crystal  space group  system  method  computed VBM–CBM gap [eV]
YNaAsBr  R3m  (11-20)-oriented surface, t_film = 12.4 Å  HSE06@PBE  2.35